First-principles data

- thiophene adsorbed on bare Ru(0001), coverage 0.99 per nm², intact: r²SCAN+rVV10 (remark: at best metastable, as a reacted form is lower in r2SCAN+rVV10) shortest interfacial S-Ru bond, adsorbate S to substrate Ru 2.35 Å, shortest interfacial C-Ru bond, adsorbate C to substrate Ru 2.14 Å, largest S-C bond length change upon adsorption 0.096 Å, largest Δr(C–C) upon adsorption 0.063 Å